Computed values

Compound & Space group & System & Functional & Average outward displacement of the defect's nearest neighbors [Å] & Maximum atomic displacement in the host lattice [Å] \\
\hline
ZnO & Pbca & neutral Zn vacancy, 32-atom cell & r2SCAN meta-GGA & 0.240 & 0.458 \\